Formula  Symmetry  Method  V/N [Å³/atom]
TaGaCo2S6  P2_1/m, #11  r²SCAN+rVV10  17
TaIr12In3B2  Pn-3m  r2SCAN  14
Ba2Ge2Bi  P21/m  r2SCAN  37
TlNiInI6  P312  r²SCAN+U+rVV10  39